DFT results

gas-phase reaction AlMe2Cl + H2O → AlMeCl(OH) + CH4 by PBE0-D3(BJ) → magnitude of the imaginary frequency at the transition state 1257 1/cm, d_TS(O-H), breaking bond 1.200 Å, d_TS(Al-C), breaking bond 2.109 Å, forming C-H bond length in the transition state 1.472 Å, forming Al-O bond length in the transition state 1.859 Å